| crystal | space group | case | method | remark | result | measured |
|---|---|---|---|---|---|---|
| PbK₂SeTe | P1̄ | Au-for-Pb substitution (AuPb), 1 out of 6 | HSE06 | - | theoretical widest band gap in the vicinity of the Fermi level 1.098 eV; theoretical highest occupied to lowest unoccupied eigenvalue gap 0.529 eV; net spin magnetization integrated over the cell 1 μ_B; max. atomic spin moment ms 0.177 μ_B | - |
| Mg5Pd4In4 | I4/m | (110) surface, 8.6 Å film | HSE06 | doubtful: it includes the strain energy of another functional's geometry | specific surface energy 0.75 J/m^2 | - |
| CdTlF₂Br | P4mm | 2D slab, 1L nanosheet | HSE06 | - | theoretical Eg (direct) 1.565 eV | - |
| BiPS | Pnma | - | BEEF-vdW | doubtful: it includes the strain energy of another functional's geometry | ΔEf -0.08 eV per atom | - |
| ordered Ga₁.₅Al₁.₅N₂As | P3m1 | - | LDA | - | density of electronic states g(E) within roughly 0.4 eV on either side of the Fermi level 0.125 states/eV per atom | - |
| Zn₂Pd₈Sb(110) surface | C2/m | d_slab = 3.9 Å | r2SCAN+SOC | - | theoretical energy band gap 0.00 eV | - |
| Al8PAs3Sb4 | Pm | neutral Sb vacancy (site 4 of 4), 32-atom cell | HSE06 | doubtful | net spin magnetization integrated over the cell 0.000 μ_B; max. atomic spin moment ms 0.000 μ_B | - |
| Pt₂CrV | P4/mmm | - | RPA@PBEsol | doubtful: it includes the strain energy of another functional's geometry | enthalpy of mixing ΔH_mix from the P4/mmm end members VPt and CrPt -64.19 meV per atom | - |
| Ca₂HFBrCl | I2₁2₁2₁ | - | SevenNet-0+D3(BJ) (machine-learned potential) | doubtful: it relaxed to a cell whose proportions differ from the given one's by over 8% | average volume per atom 17.8 Å³/atom | - |
| In₂Cu₃Pd₄ | C2/m | - | LDA | - | theoretical energy band gap 0.00 eV | - |
| BiTl₅Se₄(110) surface | C2/m | d_slab = 8.3 Å | r2SCAN | - | IP 4.81 eV | - |
| Ni₃CaSi₂ | P6/mmm | Sr-for-Ca substitution (SrCa), 1 out of 6 | HSE06 | doubtful: it includes the strain energy of another functional's geometry | energy of substitution 0.52 eV | - |
| Pt₄Ni₂Fe | Immm | - | PBEsol | - | density of electronic states g(E) within roughly 0.4 eV on either side of the Fermi level 1.247 states/eV per atom; spin polarization near the Fermi level -23.74 %; max. atomic spin moment ms 2.969 μ_B; enthalpy of mixing ΔH_mix from the Immm end members FeNi₆ and FePt₆ -62.07 meV per atom | - |
| B20 AlPt | - | - | HISS | - | density of electronic states g(E) within roughly 0.4 eV on either side of the Fermi level 0.178 states/eV per atom | - |
| Mo₂W₃Nb | P4/mmm | neutral missing Mo atom (VMo), 24-atom simulation cell, with respect to the elemental phases | optB88-vdW | doubtful: it includes the strain energy of another functional's geometry | E_f 3.30 eV | - |
| HfSeHBr | R3m | sheet, 2 layers | r2SCAN+D3(BJ) | - | electron effective mass 1.38 m_e | - |
| AuAgY₃La | I4/mmm | - | HSE06 | - | density of electronic states g(E) within roughly 0.4 eV on either side of the Fermi level 0.837 states/eV per atom | - |
| In₅AgS₄Se₄ | P4̄2m | neutral S-on-Se antisite (SSe), 28-atom supercell | r2SCAN | - | average outward movement of the atoms coordinating the defect site -0.043 Å; maximum host-atom displacement 0.080 Å | - |
| AlGa₂Ni₂(112̄0) surface | P3̄m1 | d_slab = 6.0 Å | HISS+SOC | doubtful: it includes the strain energy of another functional's geometry | specific surface energy 1.70 J/m^2 | - |
| B27-titanium monoboride(110) surface | - | d_slab = 8.1 Å | PBEsol | - | density of electronic states g(E) within roughly 0.2 eV on either side of the Fermi level 0.607 states/eV per atom | - |
| SnVHf₂S₈ | P2/m | 2D slab, 1L nanosheet | r2SCAN | - | electron affinity 6.23 eV | - |
| VTlF2 | R-3m | (11-20) surface, 9.8 Å film | HSEsol | - | theoretical energy band gap 0.00 eV | - |
| Zn₃MgCd₂O₆ | Cm | - | SCAN+rVV10 | - | mh* (harmonic average over directions) 0.537 m_e | - |
| AgAl | C2/m | (100) surface, 4.1 Å film | vdW-DF-C09 | doubtful: it includes the strain energy of another functional's geometry | specific surface energy 1.44 J/m^2 | - |
| CoIr₃ | Pmmm | Ru-for-Co substitution (RuCo), x_Ru = 25% | WC | - | density of electronic states g(E) within roughly 0.4 eV on either side of the Fermi level 1.087 states/eV per atom; spin polarization near the Fermi level -2.37 %; net spin magnetization integrated over the cell 2.297 μ_B; max. atomic spin moment ms 1.097 μ_B | - |
| SnLiSr | P6̄m2 | - | HSEsol+SOC | - | density of electronic states g(E) within roughly 0.4 eV on either side of the Fermi level 0.207 states/eV per atom | - |
| Pd₂VTa | P4mm | - | AM05 | - | theoretical energy band gap 0.00 eV | - |
| Zr2O | - | (010) film, about 8 Å thick | HISS | - | theoretical energy band gap 0.00 eV | - |
| Ag₃TeS₃F | R3m | - | SevenNet-0 (machine-learned potential) | doubtful: it relaxed to a cell whose proportions differ from the given one's by over 8% | average volume per atom 23.8 Å³/atom | - |
| TlHF₂ | C2/m | - | HSE06 | doubtful | mh* (harmonic average over directions) 2.814 m_e | - |
| molybdenum disilicide (MoSi₂) | Pnma | (001)-oriented surface, d_slab = 8.4 Å | BLYP | - | E_vac − EF 3.48 eV | MoSi2 (I4/mmm): work function = 4.73 eV |
| FeInZn₃O₆ | R3m | neutral Cu in an interstitial position (Cuᵢ), 33-atom simulation cell, with respect to the elemental phases | PBEsol | not the ground state | E_f 2.80 eV | - |